Na3NbO4 in C2/m by Boltzmann equation in r2SCAN -> share of the lattice thermal conductivity that is tunnelling between modes at 300 K by the Boltzmann equation in r2SCAN 27.23 %, ratio of the best direction's lattice thermal conductivity to the worst's at 300 K by the Boltzmann equation in r2SCAN 1.33, lattice thermal conductivity in its worst direction at 300 K by the Boltzmann equation in r2SCAN 1.70 W/(m K), mean width of the phonons, as a share of their frequency, at 300 K by the Boltzmann equation in r2SCAN 3.50 %, mean lattice thermal conductivity in r2SCAN at 300 K 2.03 W/(m K)